Simulation summary

Formula; Space group; System; Functional; Remark; Ga 2p binding energy shift with respect to the pristine bulk [eV]
InGaZnO4; P2/m, #10; nitrogen-on-oxygen substitution neighboring a tin-on-gallium substitution, Ga and Zn ordered in rows, charge 0, on the O site with 2 Ga at 1.88 to 2.15 Å and 2 Zn at 1.97 Å, atom: Ga with 1 N at 1.88 Å and 3 O at 1.90 to 1.91 Å, 1.9 Å from the defect; PBEsol ΔSCF on r2SCAN geometries; such values missed their lab check, which had only other elements; -0.25